GaAlIn₂O₆ (P6̄m2), neutral indium monovacancy, 30-atom supercell, referenced to the pure elements / DFT-PBEsol / defect formation enthalpy ΔHf: 8.91 eV
Al₂GaBAs₄ (Cm), neutral aluminum monovacancy (site 2 of 2), 32-atom supercell, referenced to the pure elements / WC (remark: doubtful: it includes the strain energy of another functional's geometry) / defect formation enthalpy ΔHf: 2.53 eV